DFT results

Q: What does r²SCAN give for ordered Sr0.5Ca0.5 [Pmmn]?
A: The bulk modulus is 14 GPa.